Simulation summary

[r2SCAN+rVV10] polar o-phase (Pca21) HfO2 (001) film with 6 layers of metal ions and vacuum on both sides, polar c axis, F⁻ adsorption on the positive face and H⁺ adsorption on the negative face, 1 of each per 26 Å² surface cell (remark: not checked against measurements; sensitive to the arrangement of H; the k-mesh can miss a band edge): electron affinity (from the bulk band edge, polarization's positive face) = 1.76 eV, electron affinity (from the bulk band edge, polarization's negative face) = 1.85 eV
[PBEsol] cubic zinc-blende GaN with 16.7% of the cations substituted by Zn and 8.33% by Nb, 0 GPa, Ga36Zn8Nb4N48 quasirandom supercell, single configuration (remark: not checked against measurements): energy relative to the wurtzite phase = 55.2 meV per formula unit
[PBEsol + Boltzmann transport with a constant mean free path] cubic Cu2Mg (space group Fd-3m, No. 227), r2SCAN-optimized geometry (remark: the same calculation in r2SCAN missed its lab check): ordinary weak-field Hall coefficient at 295 K (negative if electron-like) = -2.02 ×10⁻¹⁰ m³/C
[r2SCAN + T-matrix and Boltzmann transport] rutile GeO2, chlorine on the oxygen site (ClO), direction-averaged, q = +1, n_def = 1e20 cm⁻³, carrier-phonon scattering not included (remark: this method missed its lab check on dopants that give free carriers; the defect's scattering is probably a little low; rough, as an atom is too loosely held to be harmonic): reduction of the lattice thermal conductivity at 300 K = 20 %, added thermal resistivity at 300 K = 4.7 m K/kW
[RPBE on rescaled rev-vdW-DF2 geometries] hydrogen diffusion from below toward the Ir(111) surface, adsorbate density 15.5 H nm⁻² (9/cell), subsurface-to-surface path of the weakest-bound atom between its lowest-energy sites, initial depth up to 2.15 Å, remaining adsorbates on the surface (remark: not checked against measurements; a lower route may have been missed): overall barrier (without zero-point energy) = 0.00 eV
[HSE06 on r2SCAN geometries] amorphous multicomponent oxide with In, Ga and Zn cations in a mole ratio of 1:3:2, O atom (bonded to 2 Ga and 1 Zn; 3.60 Å from the defect) at an O vacancy (charge +2; the missing O was bonded to 2 In and 1 Zn; nearest metals In at 2.2 Å, In at 2.5 Å, Zn at 2.7 Å, Ga at 3.4 Å and Ga at 3.5 Å) (remark: such values missed their lab check; a learned potential made the glass; includes a lasting rearrangement of the glass): quadrupole coupling C_Q of ¹⁷O = 6.11 MHz
[r2SCAN+rVV10] SrMoO3(001)/wz-Al0.67Sc0.33N(0001)/SrMoO3(001) heterostructure in short circuit with SrO electrode termination at both interfaces, 8 cation planes thick, ordered alloy with zigzag chains of the rarer cation, cubic perovskite SrMoO3 strained to fit the film, abrupt single-domain model, planes counted from the interface that the polarization points away from (remark: not checked against measurements; an electrode reconstructed): mean cation Bader charge in cation plane 7 = 2.22 e, mean cation Bader charge in cation plane 8 = 2.21 e
[RPBE on rescaled PBEsol geometries] cubic AlCo (space group Pm-3m, No. 221), freestanding 1.2-nm-thick (110)-oriented thin film, 6-atomic-layer-thick film (remark: this method missed its lab check on elements' work functions): work function = 4.73 eV
[RPBE] fluorite-type CoSi2, vacancy-mediated boron diffusion on the silicon sublattice, path: the lowest for long-range travel (remark: a rival form or path lies close; not checked against measurements): migration volume (positive if pressure raises the barrier) = 2.7 Å³, slope of the migration barrier with tensile biaxial strain in the (001) plane (minimum over orientations) = -93 meV/%, slope of the migration barrier with tensile biaxial strain in the (001) plane (maximum over orientations) = 21 meV/%, slope of the migration barrier with tensile strain under uniaxial stress along [100] (minimum over orientations) = -32 meV/%, slope of the migration barrier with tensile strain under uniaxial stress along [100] (maximum over orientations) = 37 meV/%
[r2SCAN] diamond cubic Si (space group Fd-3m), Ge on Si's site next to interstitial N, charge -1, C1 symmetry, local vibrational mode: the 2nd highest of 2: harmonic wavenumber = 668 cm-1, harmonic wavenumber (64-site cell, one k-point) = 683 cm-1, harmonic wavenumber (¹⁵N in place of ¹⁴N at the defect's N) = 664 cm-1
[r2SCAN] zinc-blende GaP (space group F-43m, No. 216), titanium on the gallium site (TiGa), energetically preferred configuration in each charge state (remark: not checked against measurements): transition level above valence band (+1/0) = 0.57 eV, pressure coefficient of the transition level's height above the valence band (+1/0) = -1 meV/GPa, pressure coefficient of the transition level's depth below the conduction band (+1/0) = -18 meV/GPa [expt.: GaP (F-43m): defect level above the valence band 1 eV (for Ti, donor, Ti3+/Ti4+, Ga site, capacitance spectroscopy)]
[r2SCAN] (41-54) twinning boundary in the WC-type phase of TaN (remark: a lower structure may exist): shortest N-N distance = 2.52 Å, shortest N-Ta distance = 1.99 Å, shortest Ta-Ta distance = 2.78 Å
[PBEsol ΔSCF on r2SCAN+rVV10 geometries] clean (110) surface of tungsten, surface W atom (bonded to 10 W, and to O and C of the adsorbate; level with the adsorbate-free surface's top heavy atom; one of 3 alike) beside intact adsorbed tricarbonyl(2,3-dimethylbutadiene)ruthenium, adsorbed at a surface density of 0.88 × 10¹⁴ per cm² (remark: its lab check passed, but had no case like this; at best metastable, as a reacted form is lower): core-level W 4f7/2 binding energy (from the Fermi level, calibrated to one measured line) = 31.38 eV, core-level W 4f7/2 binding-energy shift (relative to the substrate's own line) = -0.01 eV
[rev-vdW-DF2] the reaction HCOOH* + I* → HCOO* + HI* on Mo(321) (remark: this method missed its lab check): activation barrier from the separately adsorbed reactants = 1.25 eV
[r2SCAN+rVV10] otherwise H-covered Si(110), reaction F* + H* → HF(g) (recombinative desorption) at two bonded surface atoms (Si-F and Ge-H), 1.25 nm² cell: zero-point correction to the activation barrier = -0.08 eV, zero-point correction to the reaction energy (to the separated products) = -0.04 eV
[B2GP-PLYP-D3(BJ)//ωB97X-D3(BJ)] gas-phase dissociative ionization e⁻ + Zn(SiMe3)2 → Zn(SiMe3) + SiMe3⁺ + 2 e⁻ (remark: not checked against measurements): thermochemical threshold energy at 0 K = 8.82 eV
[r2SCAN+rVV10] single ruthenium adatom on Cu(111) whose surface layer is a quarter Zr (remark: this method missed its lab check on metal adatoms; the added element's arrangement is assumed; one such structure, met by chance): adsorption energy from the free atom, once it has entered or rearranged the surface = -5.349 eV
[transition-state theory on r2SCAN+rVV10] clean TiN(100), reaction [C5HF6O2]* + Ru(tmm)(CO)3 → [C5HF6O2]Ru(tmm)(CO)2* + CO (Ru(tmm)(CO)3 = tricarbonyl(trimethylenemethane)ruthenium) at a full inhibitor layer of hexafluoroacetylacetone (enol) (bound by Hhfac → C5HO2F6* + ½ H2; 2.8 per nm²), 1.78 nm² surface unit cell, gas-phase pressure of 10 Pa (remark: not checked against measurements; from a constrained structure, not a true saddle; its electronic state is in doubt; with estimated vibrations): log10 of the prefactor of the reaction from the adsorbed state in s⁻¹ (250 °C) = 11.3, log10 of the rate constant of the reaction from the adsorbed state in s⁻¹ (250 °C) = -41.4
[ωB97M-V//r2SCAN+rVV10] AlCl3 on pristine cubic (bixbyite) In2O3(111), 0.56 intact molecules per nm² (remark: not checked against measurements; counts from the monomer, though the vapour can be largely dimers): adsorption energy (negative if bound) = -3.45 eV
[harmonic transition-state theory on rev-vdW-DF2] reaction Rh(C2H4)2(Cp)* → Rh(cyclo[CCHCHCHCH])(C2H4)2* + H* on Rh(111) precovered with 3.8 NH per nm², cell cross-section 1.57 nm^2 (remark: this method missed its lab check on clean surfaces' barriers; may be too fast, as any rise to the separated fragments isn't counted): log10 of the forward rate constant in s⁻¹ (200 °C) = 7.6, log10 of the forward rate constant in s⁻¹ (300 °C) = 8.5, log10 of the forward rate constant in s⁻¹ (400 °C) = 9.2
[r2SCAN] amorphous InGaZnO4 of low density (4.75 g/cm³), nearest metal to an H on metal at an O vacancy holding two H (charge 0) (remark: such values missed their lab check, which had only other elements; a learned potential made the glass): size of the quadrupole coupling C_Q of ¹¹⁵In (mean over 5 sites where that is In) = 322 MHz, size of the quadrupole coupling C_Q of ¹¹⁵In (lowest of 5 sites where that is In) = 189 MHz, size of the quadrupole coupling C_Q of ¹¹⁵In (highest of 5 sites where that is In) = 481 MHz, scatter (1σ) of the size of the quadrupole coupling C_Q of ¹¹⁵In (over 5 sites where that is In) = 140 MHz
[harmonic transition-state theory on r2SCAN+rVV10//rev-vdW-DF2] CH2CH* → C2H2* + H* on the Sc/Si-terminated ScSi(010) surface (lattice constants c < a < b) (remark: the same calculation in rev-vdW-DF2 missed its lab check on barriers; the program warned about an electronic state): log10 of the backward rate constant in s⁻¹ (300 °C, per site at unit coverages) = 3.6
[PBE0-D3(BJ)//ωB97X-D3(BJ)] gas-phase EI fragmentation pathway SiCl2(SH) + e⁻ → [SiCl2]⁺ + SH + 2e⁻ (remark: not checked against measurements): thermochemical threshold energy at 0 K = 11.65 eV
[PBE0-D3(BJ)] the gas-phase reaction GeEt4 + H2S → GeEt3(SH) + C2H6: magnitude of the transition state's imaginary frequency = 383 cm-1, S-H distance in the transition state (breaking bond) = 1.970 Å, Ge-C distance in the transition state (breaking bond) = 2.307 Å, C-H distance in the transition state (forming bond) = 1.249 Å, Ge-S distance in the transition state (forming bond) = 3.082 Å
[LAK on r2SCAN geometries] amorphous Ga-Zn oxide (Ga:Zn = 5:1), O atom (neighbours Ga at 1.84 Å (which has 4 O), Ga at 1.87 Å (2 O), Ga at 1.89 Å (4 O); 2.82 Å from the defect) at an O vacancy holding one H (charge 0; as H on metal; the missing O was bonded to 3 Ga; nearest metals Ga at 1.6 Å, Ga at 1.8 Å, Ga at 2.3 Å, Ga at 3.4 Å and Ga at 3.5 Å) (remark: a learned potential made the glass; this form is never the stable one in HSE06): net s spin on the atom (in its PAW sphere) = 0.005 electrons, net p spin on the atom (in its PAW sphere) = 0.033 electrons
[rev-vdW-DF2//r2SCAN+rVV10] OH-terminated α-cristobalite SiO2(101) (single silanols, 4.9 OH/nm²), reaction O-[C3H9Si]* + Ru(EtCp)2 → O-Ru(EtCp)* + [C3H9Si]EtCp (Ru(EtCp)2 = bis(ethylcyclopentadienyl)ruthenium) at a full inhibitor layer of (dimethylamino)trimethylsilane (bound by SiMe3(NMe2) + H* → SiC3H9* + C2H7N; 2.5 per nm²), less one molecule per cell,, simulation cell cross-section 1.63 nm² (remark: not checked against measurements; a higher saddle may lie on the way; from a constrained structure, not a true saddle): transition-state energy (relative to the separated reactants) = 2.78 eV, activation barrier (from the adsorbed state) = 3.52 eV
[r2SCAN] tetragonal Ga2Ta3 (space group P4/mbm, No. 127): lattice constant a = 6.854 Å, lattice constant c = 3.498 Å
[LDA] wurtzite AlN with Ca on 12.5% of the cation sites and Ge on 12.5% of the cation sites, stress-free, one quasi-random Al36Ca6Ge6N48 cell (remark: the same calculation in r2SCAN+rVV10 missed its lab check): optical permittivity perpendicular to c = 4.90, optical permittivity along c = 5.05
[RPBE on rescaled r2SCAN geometries] orthorhombic NiSi (space group Pnma, No. 62), interstitial sulfur diffusion, at the energy minimum S displaces one Ni atom and sits on its lattice site (remark: not checked against measurements; the small cell strains the saddle, raising its energy; the barrier within one plane is at rougher settings; an unconverged hop may be higher; a lower path may have been missed): migration barrier for diffusion within the (100) plane (without zero-point energy) = 1.30 eV, migration barrier for diffusion within the (100) plane (with zero-point energy from r2SCAN) = 1.30 eV
[r2SCAN+rVV10] H adatom on bare GaN(10-10): distance to the nearest N atom (at its lowest site) = 1.02 Å, height above the clean surface's outermost atom (at its lowest site) = 0.95 Å, Bader charge (at its lowest site) = 0.36 e, magnitude of its Hirshfeld spin moment (at its lowest site) = 0.01 μB
[r2SCAN] cubic O3SrTi (space group Pm-3m, No. 221), cubic perovskite structure, in tension along [111], other stresses relaxed (remark: in r2SCAN the structure is unstable, or nearly so, even before it's strained; run without spin, though a magnetic state lies lower at the highest stress): volume change (at 1% tensile strain) = 0.5 %, volume change (at 2.5% tensile strain) = 1.3 %, volume change (at 5% tensile strain) = 2.7 %, volume change (at 7.5% tensile strain) = 4.1 %, volume change (at 10% tensile strain) = 5.6 %, volume change (at 12.5% tensile strain) = 7.1 %
[HISS] CuAu-I ordered InGaAs2 (space group P-4m2), Nb on Ga's site, net spin 1 μB at charge +1 and 2 μB at charge 0 (remark: such values missed their lab check): relaxation energy (charge +1, from the geometry of charge 0) = 0.14 eV, Huang Rhys factor (charge +1, from the geometry of charge 0) = 6.4, effective phonon energy (charge +1, along the +1/0 configuration coordinate) = 21 meV, relaxation energy (charge 0, from the geometry of charge +1) = 0.14 eV, Huang Rhys factor (charge 0, from the geometry of charge +1) = 6.5, effective phonon energy (charge 0, along the +1/0 configuration coordinate) = 21 meV